{"compound": "rearranged form of amorphous InGaZnO4 with OH, then modified (OH replaced by Cl: 6.9 per nm²)", "system": "recoil ejection of ZnCl from the surface, kick along the outward normal to the group ZnCl as a whole with ligands that it shared with its neighbours, which has 3 Zn-O, 1 Zn-Cl and 2 Cl-Zn bonds to the surface and whose Zn lies 1.70 Å below the highest atom, 1.16 nm² cell at 0 K, one trajectory after a recoil of 13.2 eV", "method": "r2SCAN molecular dynamics", "remark": "a learned potential made the glass", "peak restoring force F_max on ZnCl [eV/Å]": 3.14, "outward normal displacement Δz of ZnCl at the force maximum [Å]": 0.600, "angle of departure from the surface normal as the recoiling ZnCl comes clear [deg]": 39, "in-plane translational energy of ZnCl on leaving the surface [eV]": 0.71, "internal (rotational + vibrational) kinetic energy of the ejected ZnCl as it comes clear [eV]": 1.28, "kinetic energy of the substrate when the ZnCl group clears the surface [eV]": 1.16}